{"compound": "monoclinic ZrO2", "system": "oxygen vacancy adjacent to a fluorine atom occupying an oxygen lattice site, charge 0, spin 1/2, on the O site with 4 Zr at a mean 2.21 Å and the O site with 3 Zr at a mean 2.09 Å, about C1 symmetry, nucleus: Zr with 6 O at 2.04 to 2.31 Å, 3.33 Å from the atom with the most spin", "method": "PBEsol on HSE06 geometries", "remark": "hardly checked against measurements for such a metal; much of the isotropic part may be the PAW potential's error; the isotropic part is numerically unsure by about 3 MHz; the orbital term is left out, and may be large; the isotropic part lacks core polarization", "isotropic component of the ⁹¹Zr hyperfine tensor [MHz]": 4.14}